Calculated properties

r2SCAN meta-GGA predicts that Au4Pd3Cr (Immm, No. 71) has a net magnetic moment μ of 0.00 μB/atom.
r2SCAN meta-GGA gives Sr4CaCr2O6S2 (P-4m2) a net magnetic moment μ of 0.00 μB/atom.
r2SCAN meta-GGA predicts that NbZrSc14 (Amm2, No. 38) has a net magnetic moment μ of 0.00 μB/atom.
r²SCAN+U gives Mn5SnP6O24 (P1, No. 1) a net magnetic moment μ of 0.14 μB/atom.
r2SCAN meta-GGA gives CaIrF6·2H2O (P21/c, No. 14) a net magnetic moment μ of 0.00 μB/atom.
r2SCAN meta-GGA gives NpCuLa2S5 (Cmc21, No. 36) a net magnetic moment μ of 0.44 μB/atom.
r2SCAN meta-GGA gives IrFe2Hf3 (P4/mmm, No. 123) a net magnetic moment μ of 0.18 μB/atom.
r2SCAN meta-GGA predicts that CoFe5 (P-1, No. 2) has a net magnetic moment μ of 2.50 μB/atom.
r²SCAN+U gives NiAgSrF6 (P21/c, No. 14) a net magnetic moment μ of 0.11 μB/atom.
r²SCAN+rVV10 gives InHg2F8 (C2/m, No. 12) a net magnetic moment μ of 0.09 μB/atom.
r2SCAN meta-GGA predicts that Au2Pd4Ti3 (P-1, No. 2) has a net magnetic moment μ of 0.00 μB/atom.
r2SCAN meta-GGA predicts that AlInTiHf (P4mm, No. 99) has a net magnetic moment μ of 0.10 μB/atom.